* ZrCo3B3C (space group P63/m): DFT (PBE) heat of formation -0.18 eV/atom
* LaCuNCl (space group R3m): PET-MAD-S 1.6 (machine-learned potential) (remark: without LO-TO splitting) ω<sub>max</sub>(Γ) 672 cm^-1
* Fe<sub>2</sub>Pt<sub>3</sub>PdNi<sub>2</sub> (space group Pmm2), under uniaxial strain of -1.6% in the [001] direction: DFT (PBE) net magnetization 1.15 μB/atom
* Co<sub>6</sub>ZnGeC<sub>2</sub> (space group P4/mmm), +0.8% equibiaxial strain in (001): DFT-LDA (remark: doubtful) average DOS within approximately ±0.2 eV of the Fermi level 0.572 states/eV per atom